The (Fe_Ga–Be_i) defect complex in wurtzite GaN (space group P6_3mc, no. 186) (charge +2, Cs symmetry, local vibrational mode: the 4th highest of 5, in a phonon gap) was studied in r2SCAN meta-GGA (remark: its lab check passed, but had no case like this), where its harmonic wavenumber equals 456 cm-1.
The (O_i–O_i) defect complex in cubic Y2O3 (charge -2, C1 symmetry, local vibrational mode: the highest of 4, mainly a stretch of O-O) was studied in RPBE at r2SCAN's lattice (remark: its lab check passed, but had no case like this), where its harmonic wavenumber equals 863 cm-1.
Within GGA-PBEsol, the band of the C-H stretch of CH2 bonded to C and N (the 4th highest in wavenumber of 4 such; one mode per cell) at the reacting site after the step Si-H* + Hf(NEt2)4 → Si-Hf(NEt2)3* + HNEt2 on Si(100)-(2×1), with one H on each dimer atom (1.2 nm² cell) (remark: the product may have lower forms) is found to have a harmonic wavenumber of 2739 cm-1.
Within r2SCAN meta-GGA, Mo on In's site next to N on O's site in bixbyite In2O3 (space group Ia-3) (charge +1, C1 symmetry, local vibrational mode: the highest of 2, mainly a stretch of Mo-N) (remark: its lab check passed, but had no case like this) is found to have a harmonic wavenumber of 867 cm-1 and a harmonic wavenumber (¹⁵N in place of ¹⁴N at the defect's N) of 843 cm-1.
The band of the symmetric Si-N stretch of NH bonded to two Si (mixed with the rock of SiH3 bonded to N; skeletal bend at SiH3 bonded to N; one mode per cell) at the reacting site after the step N-H* + SiH3(NiPr2) → N-SiH3* + HNiPr2 on (0001) surface of β-Si3N4 bearing 6.0 NH2 and 6.0 NH per square nanometer (1.5 nm² cell) was studied in GGA-PBEsol (remark: such values missed their lab check in r2SCAN+rVV10; the product may have lower forms), where its harmonic wavenumber equals 789 cm-1.
The band of the rock of CH3 bonded to N (mixed with the antisymmetric N-C stretch of CH3 bonded to N; the 2nd highest in wavenumber of 3 such; 3 modes per cell) at the reacting site after the step SiMe3(NMe2) → SiMe3* + NMe2* on clean (-111) surface of ZrO2 in the monoclinic phase (1.3 nm² cell) was studied in r2SCAN+rVV10 (remark: such values missed their lab check in r2SCAN+rVV10; the product may have lower forms), where its harmonic wavenumber (intensity-weighted mean) equals 1124 cm-1 and its harmonic wavenumber with D in place of H equals 971 cm-1.
S on C's site next to interstitial N in 4H-SiC (space group P63mc) (4H polytype, charge +1, C1 symmetry, local vibrational mode: the highest of 2 found about its light atoms, an asymmetric C-N-Si stretch) was studied in r2SCAN meta-GGA, where its harmonic wavenumber equals 1312 cm-1, its harmonic wavenumber (¹⁵N in place of ¹⁴N at the defect's N) equals 1282 cm-1 and its harmonic wavenumber (¹³C in place of ¹²C at a C 1.43 Å from the defect's N) equals 1301 cm-1.
Within r2SCAN+rVV10, a loss peak (mostly the O-H stretch of weakly hydrogen-bonded OH bonded to Si; the higher in wavenumber of 2 such) in the infrared difference spectrum (after less before, reacting groups only, field normal to the surface, 20 cm-1 line width) of the step O-H* + BCl3 → O-BCl2* + HCl on alpha-cristobalite SiO2 (101) surface carrying 4.9 × 10¹⁴ single silanols/cm² (1.6 nm² cell) (remark: such values missed their lab check in r2SCAN+rVV10; the product may have lower forms) is found to have a harmonic wavenumber of 3773 cm-1.
The band of the Hf-Cl stretch of Cl bonded to Hf (2 modes per cell) at the reacting site after the step HfCl4 → HfCl3* + Cl* on Ir(111) with no preadsorbed species (1.0 nm² cell) was studied in rev-vdW-DF2 (remark: such values missed their lab check in r2SCAN+rVV10; the product may have lower forms), where its harmonic wavenumber (intensity-weighted mean) equals 353 cm-1.
Within RPBE at r2SCAN's lattice, Sc on Hf's site next to interstitial H in HfO2 (space group Pca21) (charge 0, C1 symmetry, local vibrational mode: the 3rd highest of 3, a bend or wag of H across its bond to O) (remark: may lie within the host's longitudinal optical band) is found to have a harmonic wavenumber of 783 cm-1.
The band of the Ta-Cl stretch of Cl bonded to Ta (one mode per cell) at the reacting site after the step TaCl5 → TaCl4* + Cl* on Ru(0001) with no preadsorbed species (1.0 nm² cell) was studied in GGA-PBEsol (remark: such values missed their lab check in r2SCAN+rVV10; the product may have lower forms), where its harmonic wavenumber equals 369 cm-1.
The band of the antisymmetric Hf-Cl stretch of Cl bonded to Hf (one mode per cell) at the reacting site after the step HfCl4 → HfCl3* + Cl* on pristine InAs(110) (1.6 nm² cell) was studied in r2SCAN+rVV10 (remark: noisy force constants; the product may have lower forms), where its harmonic wavenumber equals 360 cm-1.